Simulation summary

O vacancy with added N near the Al2O3/As-terminated GaAs(001) interface, 1.8 Å into amorphous Al2O3 from interface 1, the upper As-terminated GaAs(001) face against Al2O3 by r²SCAN (remark: one site in one model; shallow levels aren't counted) -> defect charge q stable over the whole GaAs bandgap -1 e